compound & case & functional & remark & ⁷¹Ga QCC (C_Q) [MHz] & quadrupolar asymmetry \\
\hline
amorphous InGaZnO4 of low density (4.75 g/cm³) & Ga atom (bonded to 4 O; 2.68 Å from the defect) at an O vacancy (charge 0; the missing O was bonded to 1 In and 2 Ga; nearest metals Ga at 1.5 Å, In at 1.9 Å, Ga at 2.7 Å, Zn at 3.2 Å and Zn at 3.3 Å) & DFT-r2SCAN & such values missed their lab check; a learned potential made the glass & 28.6 & 0.34 \\